First-principles data

Formula, System, Functional, Remark, "Lowest single-hop barrier (charge -2, the spare oxide ion moves on) [eV]", "Lowest single-hop barrier (charge 0, the O-O bond passes to another pair of O) [eV]"
interstitial O in amorphous In-Zn oxide (In:Zn = 2:1), mean over sites, HSE06, a learned potential made the glass; not checked against measurements; it may sooner change its charge at most sites; a lower hop is often missed, 0.96, 1.44